cubic yttrium oxide, substitutional Pb on the Y site (PbY) (site 1 of 2), 1 in every 16 substituted | DFT-PBEsol | M$_{tot}$ per cell: 1 μB | max. atomic spin moment m$_s$: 0.189 μB
K2NbSnO6 (Fm-3m), V substituting for Nb, 1 in 4 | hybrid DFT (HSE06) (remark: doubtful: it includes the strain energy of another functional's geometry) | substitutional energy: 1.78 eV
Nb3Mo2CrN6 (C2/m) | hybrid DFT (HSE06) (remark: not the ground state; doubtful) | calculated band-gap energy: 0.00 eV
NaCdAs(001) surface (#62), film thickness 8.0 Å | DFT (r2SCAN) | IP: 3.23 eV
UFe₈Al₄ (C2/m), neutral U-on-Fe antisite (site 2 of 2), 26-atom cell, from the pure elements | rMS-RPBEl (remark: doubtful: it includes the strain energy of another functional's geometry) | energy of formation: -1.35 eV
CdZn2S2Se (P63mc), (10-10) surface, 10.3 Å film | Stillinger-Weber (force field) | specific surface energy: 0.85 J m-2
Pb$_2$TiNbO$_6$ (#123), substitutional Hf on the Ti site (HfTi), 1 in every 4 substituted | rev-vdW-DF2 | density of electronic states g(E) within roughly 0.4 eV on either side of the Fermi level: 0.304 states/eV per atom
Bi$_3$InSb$_2$Te$_9$ (#8), two-dimensional (2D) nanosheet, number of layers: 2 | rVV10 | cleaving energy: 0.45 J m-2
Pd$_8$Zn$_2$Sb(110) surface (#12), film thickness 3.9 Å | vdW-DF-cx (remark: doubtful) | density of electronic states g(E) within roughly 0.2 eV on either side of the Fermi level: 0.516 states/eV per atom
HfCu2Al (P63/mmc), neutral Cu interstitial, 32-atom cell, from the pure elements | PET-OMAD-S (machine-learned potential) | energy of formation: 0.39 eV
SrPt$_2$Cd$_4$ (#136), substitutional Ir on the Pt site (IrPt), 1 in every 8 substituted | HISS | density of electronic states g(E) within roughly 0.4 eV on either side of the Fermi level: 0.304 states/eV per atom
magnesium metasilicate post-perovskite (#63), substitutional Ta on the Mg site (TaMg), 1 in every 12 substituted | DD-r²SCANH | calculated widest DOS gap near the Fermi level E$_F$: 5.076 eV | calculated occupied-unoccupied gap: 3.409 eV | M$_{tot}$ per cell: 1 μB | max. atomic spin moment m$_s$: 0.541 μB [expt.: undoped MgSiO3 (enstatite, Pbca): band gap = 8.8 eV (300 K, normal-incidence specular reflectance)]